First-principles data

Within r2SCAN meta-GGA, PbPo (Fm-3m) is found to have an elastic shear modulus of 24 GPa and a Young's modulus E of 60 GPa. Within r2SCAN meta-GGA, Zr2RhCu (Fm-3m) is found to have a K0 of 150 GPa. Re5Co (Cmmm) was studied in r2SCAN meta-GGA, where its mean atomic volume equals 14 Å³/atom. Cu2GaAlSe2S2 (C2) was studied in r2SCAN+rVV10, where its formation enthalpy equals -0.7 eV/atom.